In3GaTe2Se2 [P3m1, #156]
functional: DFT-LDA
remark: doubtful: it includes the strain energy of another functional's geometry
E_f: -0.37 eV atom⁻¹

WSnSe4 [P3m1, #156]
functional: rVV10
E_f: -0.16 eV atom⁻¹

HfTiCr2N4 [P2/m, #10]
functional: WC
remark: doubtful: it includes the strain energy of another functional's geometry
E_f: -1.46 eV atom⁻¹

MoN [P63/mmc]
functional: DFT (r2SCAN)
E_f: -0.50 eV atom⁻¹
experiment: MoN (phase not stated): formation enthalpy = -0.369 eV/atom